DFT results

Formula & Space group & Theory & Calculated smallest direct gap [eV] \\
\hline
Li$_6$AsBi & P-6m2, #187 & HSE06 & 1.638 \\